| compound | system | functional | remark | initial-state energy relative to the isolated neutral site and gas-phase HF [eV] | relative energy of the transition state (zero: separated neutral site and HF gas molecule) [eV] | FS energy referenced to the separated reactants, neutral site and gas-phase HF [eV] |
|---|---|---|---|---|---|---|
| O vacancy near the interface of SiO2 on both polar faces of 4H-SiC | 3.5 Å into the amorphous SiO2 from interface 1, the Si face, (0001), of 4H-SiC against SiO2, total charge 0, reaction: Si-Si + HF → Si-F + H-Si | HISS | one path at one site in one model; only one step of a longer route, starting from an intermediate; not checked against measurements | 0.37 | 1.23 | -2.52 |